* Ba3(O2)4 [I4/mmm]: r2SCAN meta-GGA (remark: the magnetic order is undecided) net magnetic moment μ 0.00 μB/atom